| Compound | Space group | Functional | Remark | Energy relative to the composition-weighted average of Zr$_{2}$CrMn$_{3}$ and Hf$_{2}$CrMn$_{3}$ in their R-3m forms [meV per atom] |
|---|---|---|---|---|
| rhombohedral Mn$_{3}$CrZrHf | #160 | r²SCAN | doubtful: it includes the strain energy of another functional's geometry | 1.581 |